Computed values

* NaLa$_2$RuO$_6$ in C2/m, #12: PBEsol (remark: not the ground state) bulk elastic modulus 101 GPa
* SrKTlO$_2$ in C2/m, #12: MACE-MPA-0+D3(BJ) (machine-learned potential) bulk elastic modulus 36 GPa
* NaAgTiF$_6$ in P312, #149: BEEF-vdW bulk elastic modulus 30 GPa
* ZrSi$_2$O$_6$ in P-31m, #162: PET-MAD-S 1.6 (machine-learned potential) bulk elastic modulus 252 GPa
* Al$_5$Bi$_3$Se$_3$ in Pmm2, #25: PET-MAD-S 1.6 (machine-learned potential) bulk elastic modulus 33 GPa
* Sr$_2$PtZn in Amm2, #38: PBEsol bulk elastic modulus 38 GPa
* ZnCd$_2$Al$_3$Bi$_3$S$_3$ in Cm, #8: SevenNet-0 (machine-learned potential) bulk elastic modulus 37 GPa
* Hg2Zn4SeTe5 in P3m1: PBEsol bulk elastic modulus 48 GPa
* Rh2CoAl4 in R-3m: PBEsol bulk elastic modulus 166 GPa
* CsLaTe$_2$O$_8$ in P-3m1, #164: PBEsol bulk elastic modulus 16 GPa
* CdHg$_2$Te$_2$Se in Cmc2$_1$, #36: Stillinger-Weber (force field) bulk elastic modulus 46 GPa
* Ca2Li2SeTeF2 in P4mm: HSE06 bulk elastic modulus 49 GPa
* FeCo$_2$AlC in P4/mmm, #123: MACE-MPA-0 (machine-learned potential) bulk elastic modulus 212 GPa
* InGa$_3$Al$_3$Sb$_7$ in R3m, #160: PET-OMAD-S (machine-learned potential) bulk elastic modulus 47 GPa
* Mg$_3$Co$_2$Cu in Cmmm, #65: HSE06 bulk elastic modulus 93 GPa
* PdPtAgIn in I4/mmm: PBEsol bulk elastic modulus 161 GPa